Computed values

## N2H4 on CH2CHCH2-precovered Ru(0001) (2.9 CH2CHCH2/nm²), 1.02 nm² surface supercell
rev-vdW-DF2 results
net adsorbate charge (Bader partitioning of the electron density): 0.11 e
ΔΦ_ads: -0.70 eV
highest harmonic vibrational frequency of the adsorbate: 3320 1/cm

## clean (110) surface of InP, N atom (bonded to 2 C and Hf; one of 2 alike) of intact adsorbed HfCp(NMe2)3, adsorbed at an areal density of 0.68/nm²
r2SCAN ΔSCF on r2SCAN+rVV10 geometries results
remark: its lab check passed, but had no case like this
N 1s BE (vs. E_vac of the adsorbate-free surface, one-point calibration to experiment): 403.31 eV

## interphase-boundary diffusion of Ti along coincidence-matched Cu(111)/N-terminated WC-prototype TaN(0001), 4:3 coincidence cell, rotation angle 30°, TaN strained by -0.6% and -0.6%
RPBE results
remark: the same calculation in r2SCAN missed its lab check; an idealized interface; may depend on the cell's width
solute segregation energy from the preferred site in bulk copper (negative for binding): -3.11 eV

## wurtzite gallium(III) nitride, Tc substituting for Ga, charge +1, spin 1/2, about Cs symmetry, nucleus: Ga with 4 N at 1.93 to 1.98 Å, 3.15 Å from the atom with the most spin, mean of 4 alike
DD-PBE0 on HSE06 geometries results
nuclear quadrupole coupling constant (NQCC) of gallium-69: 14.7 MHz
Voronoi spin population of the atom: 0.003 electrons

## amorphous gallium-zinc oxide (1:2 Ga:Zn), Zn atom (neighbours O at 1.93, 1.95, 1.97 and 2.06 Å; nearest metal Zn at 2.98 Å; 2.24 Å from the defect) at an O vacancy (charge +2; the missing O was bonded to 1 Ga and 3 Zn; nearest metals Ga at 1.8 Å, Zn at 2.2 Å, Zn at 2.3 Å, Zn at 2.3 Å and Zn at 3.1 Å)
HSE06 ΔSCF on r2SCAN geometries results
remark: not checked against measurements; a learned potential made the glass; without the cell's charged background, about 0.2 eV higher per unit of positive charge
XPS chemical shift ΔEb of the Zn 2p level relative to its mean in the defect-free film: 0.55 eV

## H-terminated GaN(000-1), neutral As atom on N's site, fractional H surface coverage 0.75, slab supercell with 1.05 nm² surface area per side
RPBE//r2SCAN+rVV10 results
remark: r2SCAN+rVV10 missed its lab check
surface segregation energy from the fifth atomic layer to a covered site (negative if favourable): -0.55 eV
energy change on moving the solute from the fifth atomic layer to a threefold top-layer site (negative if favourable): -2.66 eV
segregation energy from the fifth to the third atomic layer (negative if favorable): -0.43 eV

## monoclinic zirconium dioxide, Si substituting for Zr adjacent to Sr substituting for Zr, q = -1, S = 1/2, approximately C1 symmetry
PBEsol on HSE06 geometries results
remark: this charge is never the stable one
sum of O atomic spin populations: 1.01 electrons
sum of Si atomic spin populations: 0.00 electrons
sum of Sr atomic spin populations: 0.01 electrons
sum of Zr atomic spin populations: -0.01 electrons

## zinc-blende GaAs (space group F-43m), H on As's site, charge +2, H relaxed off the site
PBEsol (partly with r2SCAN force constants) + T-matrix results
remark: not checked against measurements; the defect's scattering is probably a little low; a charged defect's resonance can depend on the cell's size; rough, as an atom is too loosely held to be harmonic
lowest phonon scattering resonance frequency (sharp or broad) from phase-shift analysis: 1.3 THz

## N-decorated O vacancy near the interface of amorphous SiO2 on amorphous InGaZnO4 (interface model 2), at a depth of 1.2 Å in amorphous InGaZnO4 from interface 1
r2SCAN meta-GGA results
remark: one site in one model; the glass itself may hold the carrier; the defect moves or rebonds away from this site; an unsure charge correction; its depth differs with its charge; the same calculation in HSE06 missed its lab check
Fermi level above the amorphous InGaZnO4 VBM at which charge states +4 and +1 have equal formation energy: 0.97 eV
Fermi level above the amorphous InGaZnO4 VBM at which charge states +4 and 0 have equal formation energy: 0.97 eV

## amorphous indium gallium zinc oxide with an atomic ratio of In:Ga:Zn = 1:4:1, O atom (bonded to 2 Ga at 1.82 to 1.85 Å), defect-free quenched configuration #6
HSE06 on r2SCAN geometries results
remark: such values missed their lab check; a learned potential made the glass; the sign means little, as η is near 1
¹⁷O NMR quadrupolar coupling parameter C_Q: -5.06 MHz

## single Na adatom on H-terminated Si(111) (one H per surface Si atom)
HSE06+D3(BJ)//r2SCAN+rVV10 results
remark: the same calculation in r2SCAN+rVV10 missed its lab check on metal adatoms; the program warned about an electronic state
E_ads (vs. isolated atom, negative = bound): -0.925 eV

## the aqueous cleavage of the Si-N bond of SiF3-NHSi(OH)3 (a cluster model of silicon nitride) by acid hydrolysis with H3O⁺, 3 further explicit waters, etchant at 1 mol/L, associative path
ωB97M-V/SMD//B3LYP-D4 results
remark: this method missed its lab check
G(reactant complex) − G(separated reactants) at 25 °C: 30.9 kJ mol⁻¹
first transition-state free energy referenced to the reactants at infinite separation (silicon–oxygen bond formation, 25 °C): 52.7 kJ mol⁻¹
Gibbs energy change from the separated reactants to the first intermediate (adduct) at 25 °C: 43.0 kJ mol⁻¹
relative free energy of the second transition structure (H transfer) at 25 °C, with the sum of the isolated reactants set to zero: 55.9 kJ mol⁻¹
free energy of intermediate 2 (an adduct) with respect to the isolated reactants at 25 °C: 54.1 kJ mol⁻¹
Gibbs free energy of TS3 (H transfer) relative to the separated reactants at 25 °C: 57.8 kJ mol⁻¹

## hexagonal tantalum mononitride (space group P-6m2, no. 187), Mg substituting for Ta
optB86b-vdW on r2SCAN geometries results
remark: not checked against measurements
solution energy of Mg relative to bulk Mg and bulk Ta: 2.37 eV

## (101) surface of α-cristobalite SiO2 with 4.9 Q³ silanols/nm², band of the Si-O stretch of OH bonded to Si (mixed with the bend of OH bonded to Si; motion of the slab's own bonds; 5 modes per cell) at the reacting site before the step O-H* + Ru(EtCp)(dmpd) → O-Ru(dmpd)* + EtCpH (dmpd = 2,4-dimethylpentadienyl), 1.6 nm² supercell
DFT (PBEsol) results
remark: such values missed their lab check in r2SCAN+rVV10
harmonic band position averaged over modes with intensities as weights: 905 1/cm

## ferroelectric orthorhombic hafnia, F substituting for O adjacent to La substituting for Hf, charge -1, spin 1/2, on the O site with 3 Hf at a mean 2.10 Å, about C1 symmetry, nucleus: F with 2 Hf at 2.15 to 2.17 Å and 1 La at 2.47 Å, part of the defect, 2.15 Å from the atom with the most spin
DD-PBE0 on HSE06 geometries results
remark: this charge is never the stable one; the electron may be partly the host's own
isotropic ¹⁹F hyperfine coupling constant: -2.47 MHz
axial component b of the fluorine-19 hyperfine interaction (A∥ = a_iso + 2b): 3.70 MHz
Voronoi spin population of the atom: 0.007 electrons

## ZrSiO4 (space group I41/amd), Al on Si's site, charge 0, spin 1/2, about Cs symmetry, nucleus: Zr with 8 O at 2.07 to 2.30 Å, 2.22 Å from the atom with the most spin
HSE06 hybrid DFT results
remark: a lower, rearranged state exists; the isotropic part is numerically unsure by about 3 MHz; the isotropic part lacks core polarization
⁹¹Zr principal hyperfine coupling constant of smallest magnitude: 8.12 MHz
intermediate-magnitude principal value of the ⁹¹Zr hyperfine tensor: 8.24 MHz
largest-magnitude principal value of the ⁹¹Zr hyperfine tensor: 10.0 MHz

## lone Pd adatom at a step of Nb(110) whose edge runs along a close-packed row
RPBE results
remark: the slab's magnetism may be an artefact
E(step foot) − E(terrace): -0.347 eV

## reaction in water in which HF and H3O⁺ jointly split the Ti–N bond of a TiF3-NHTi(OH)3 cluster mimicking an oxidized titanium nitride surface, 3 additional explicit water molecules, 1 M pre-associated etchant, alternative to the lowest pathway found, incoming group binds to the metal first
PBE0-D3(BJ)/SMD//B3LYP-D4 results
remark: this method missed its lab check; the metal has fewer neighbors than in many solids, so may react far more easily than its film; the metal may hold too few waters; ωB97M-V's barriers on metals are below measured ones; forms with a further bridge, which can be much lower, were left out
Δ‡G at 25 °C (greatest increase from the reactants or any preceding local minimum): 37.9 kJ mol⁻¹

## the reaction CH2CCH* → CHCCH* + H* on Rh(100)
RPBE//rev-vdW-DF2 results
activation barrier relative to the adsorbed reactant: 0.93 eV

## combined attack of HF and H3O⁺ on an In(OH)F(H2O)-OIn(OH)2(H2O) cluster representing In2O3 with In–O bond rupture in aqueous medium, 1 M pre-complexed etchant, +3 explicit H2O, new metal-ligand bond forms first
LC-ωPBE-D3(BJ)/SMD//B3LYP-D4 results
remark: this method missed its lab check; a structure keeps a stray imaginary mode; includes the metal's uptake of water; the metal may hold too few waters; forms with a further bridge, which can be much lower, were left out
Gibbs energy of TS II relative to the separated reactants, In–O bond formation and In–O bond cleavage, 25 °C: -90.2 kJ mol⁻¹

## reaction Ir(EtCp)(cod)* → Ir(cyclo[C(CH2CH2)CHCHCHCH])(cod)* + H* on Ir(100), cod: 1,5-cyclooctadiene
rev-vdW-DF2 results
remark: this method puts whole depositions too far uphill; an adsorbate's ring lies on the surface, and has nearly left its metal
energy of reaction with all species adsorbed separately: -3.37 eV

## aqueous Si(OSiH3)3-NHSiH3 + H3PO4 + H3O⁺ reaction (Si–N cleavage, silicon oxynitride cluster model), associative reaction path, 1 M etchant as a preformed complex, 3 added explicit waters
ωB97M-V/SMD//B3LYP-D4 results
remark: this method missed its lab check; ωB97M-V's Si-N barriers are far below those from measured etch rates
Δ‡G at 25 °C (greatest increase from the reactants or any preceding local minimum): 37.7 kJ mol⁻¹
log10 of the pseudo-first-order Eyring rate constant per bond in s⁻¹ at 25 °C and 1 mol/L preassociated etchant: 6.2

## HfO2 (polar orthorhombic, Pca2_1) with Sr on 3.12% of cation sites and O-site vacancies of which 1.56% of O sites are compensating and 1.56% uncompensated, zero external stress, one Hf31SrO62 SQS supercell, one domain, index 1 for the long axis and 3 for the polar axis, pointing along P relative to fluorite
r2SCAN+rVV10 results
remark: not checked against measurements
33 component of the piezoelectric strain tensor d: -2.5 pm/V
31 component of the piezoelectric strain tensor d: -1.9 pm/V
32 component of the piezoelectric strain tensor d: -2.2 pm/V
15 component of the piezoelectric strain tensor d: -2.2 pm/V
24 component of the piezoelectric strain tensor d: 6.3 pm/V
effective thin-film piezoelectric constant d33,f, clamped in plane, along c: -3.86 pm/V

## cubic elemental silver (space group Fm-3m, no. 225), Ca substituting for Ag at the (111) coherent twin boundary, with respect to the same site in the bulk
PBEsol on rescaled r2SCAN geometries (VASP) results
remark: not checked against measurements
E_seg (hexagonal stacking, 0.0 Å from the fault midplane): -0.019 eV
segregation energy in a cubic-stacked layer 2.4 Å from the fault centre: -0.016 eV